## Lu6WO12 (R-3), S-for-O substitution (next to 4 Lu), 8.33% S doping
r²SCAN results
c-axis length: 9.365 Å
average distance from the dopant site to its 4 nearest neighbors: 2.610 Å
lattice volume change on a per-atom basis: 7.845 %

## CdSnP2 chalcopyrite, Se-for-Cd substitution, 25% Se doping
PBEsol results
c-axis length: 11.43 Å
average distance from the dopant site to its 4 nearest neighbors: 2.666 Å
lattice volume change on a per-atom basis: 0.290 %

## Hg (P6_3/mmc)
r²SCAN results
c-axis length: 10.96 Å

## RbYTlInI6 (R3)
r²SCAN results
remark: doubtful
c-axis length: 22.52 Å

## BaBi4O6Br2 (I4/mmm), Cl-for-O substitution (next to 2 Bi), substituted fraction x = 1/12
r²SCAN+D3(BJ) results
c-axis length: 32.03 Å
average distance from the dopant site to its 2 nearest neighbors: 2.590 Å
lattice volume change on a per-atom basis: 3.687 %

## O1-NiO2, Zr-for-Ni substitution, substituted fraction x = 1/9
r²SCAN+D3(BJ) results
remark: doubtful
c-axis length: 4.502 Å

## trigonal Se (P3121), Ge substituting for Se, 11.1% Ge
r²SCAN+rVV10 results
c-axis length: 5.121 Å
average distance from the dopant site to its 2 nearest neighbors: 2.510 Å
lattice volume change on a per-atom basis: -8.393 %

## Pd5Ni3 (P4/mmm), Co-for-Ni substitution (site 2 of 2), 16.7% Co doping
r²SCAN results
remark: doubtful
c-axis length: 14.44 Å